DFT results

Ge4SSe2Te (Pm, no. 6), Pm ordered phase, 67% dissimilar pairs / rev-vdW-DF2 / E_rel (reference: Pm ordering, 22% unlike pairs): 0.756 meV/atom
HfO8Si2Sn (Pm, no. 6), Pm ordered phase, 44% dissimilar pairs / GGA-PBEsol (remark: doubtful: a label or description may not fit the structure that was computed) / E_rel (reference: Pm ordering, 22% unlike pairs): 0.001 meV/atom
Ge4S2SeTe (Cm, no. 8) / HSE (remark: doubtful: it includes the strain energy of another functional's geometry) / E_rel (reference: Pm ordering, 22% unlike pairs): -3.484 meV/atom